DFT results

r²SCAN+rVV10 gives a W5N6(10-12) slab (P63/mcm, hexagonal) a surface formation energy of 3.17 J m-2.